First-principles data

| crystal | case | method | remark | Arrhenius activation energy referenced to the adsorbed state at 250 °C [eV] | log k (base 10, k in s⁻¹) for the surface reaction from the adsorbed state at 250 °C | log10 of the backward rate constant (s⁻¹) at 250 °C | lg of the reactive collision probability at the surface at 250 °C |
|---|---|---|---|---|---|---|---|
| a-HfO2 (6.7 OH/nm²) | reaction O-H* + HfCpCl3 → O-HfCl3* + CpH (HfCpCl3 = trichloro(cyclopentadienyl)hafnium) at a full inhibitor layer of acetic acid (bound by AcOH + OH* → C2H3O2* + H2O; 6.7 per nm²), less one molecule per cell,, 1.19 nm² cell, gas at 10 Pa | transition-state theory on rev-vdW-DF2//r2SCAN+rVV10 | not checked against measurements; a lower path may exist; a surface atom is drawn up, over an unknown barrier; an unconfirmed saddle; one patch of a glass that a learned potential made; the top may be a constrained point on the way into the layer; with estimated vibrations | 1.82 | -4.4 | 1.4 | -13.6 |